First-principles data

Calculations on TeO2 (Pna21) with r²SCAN+rVV10 yield a D_calc of 5.12 g cm⁻³, an E_hull (compound itself excluded from the hull) of 85 meV/atom and a cohesion energy of 3.77 eV/atom. When TeO2 (P41212) is measured, the cohesive energy is 3.57 eV per atom (heats of formation). When TeO2 (α (paratellurite), P41212) is measured, the density is 6 g/cm³ (single crystal).
Calculations on PrVO4 (I41/amd) with r2SCAN meta-GGA yield a D_calc of 4.78 g cm⁻³ and an E_hull (compound itself excluded from the hull) of -257 meV/atom. Experimentally, it has a density of 4820 kg/m³.
Calculations on RhAsO (P212121, no. 19) with DFT (PBE) yield a D_calc of 7.50 g cm⁻³, an E_hull (compound itself excluded from the hull) of 275 meV/atom, a cohesion energy of 4.49 eV/atom and a D(EF) of 0.11 per eV per atom.
Calculations on cinnabar-type mercury selenide with r²SCAN+rVV10 yield a D_calc of 8.89 g cm⁻³, an E_hull (compound itself excluded from the hull) of -157 meV/atom and a cohesion energy of 1.98 eV/atom. Measurements on HgSe (F-43m) find a cohesive energy of 1.78 eV per atom (heats of formation). Measurements on HgSe (sphalerite, F-43m) find a density of 8.25 g/cm³.
Calculations on ScHO (I41md, no. 109) with r2SCAN meta-GGA yield a D_calc of 2.61 g cm⁻³.
Calculations on CsTlTi2O5 (Cm, no. 8) with r2SCAN meta-GGA yield a D_calc of 5.44 g cm⁻³ and a cohesion energy of 5.61 eV/atom.
Calculations on Cs2LiPdI5 (P4/mmm, no. 123) with r²SCAN+rVV10 yield a D_calc of 4.63 g cm⁻³ and a cohesion energy of 2.81 eV/atom.
Calculations on KTaN2 (Cm) with r2SCAN meta-GGA yield a D_calc of 7.46 g cm⁻³, an E_hull (compound itself excluded from the hull) of 100 meV/atom and a cohesion energy of 5.62 eV/atom.